DFT results

## rhombohedral Mn4FeCo2 (space group R-3m, rhombohedral)
DFT (r2SCAN) results
maximum local moment m_max: 3.47 μB
saturation magnetic polarisation Js: 0.91 T
absolute spin polarisation at the Fermi level: 11 %
FM stabilisation energy against the most favourable competing order: -93 meV per magnetic atom

## monoclinic CsCr5Se8 (space group C2/m, monoclinic)
DFT-PBE results
maximum local moment m_max: 2.78 μB
saturation magnetic polarisation Js: 0.00 T
FM stabilisation energy against the most favourable competing order: -17 meV per magnetic atom